Computed values

NbSnTe2SSe (space group Pm) was studied in HSE06+D3(BJ) (remark: doubtful: it includes the strain energy of another functional's geometry), where its energy of mixing ΔE_mix (reference states: NbSnS₃Se and NbSnTe₃Se, both in space group Pm) equals 8.604 meV atom⁻¹.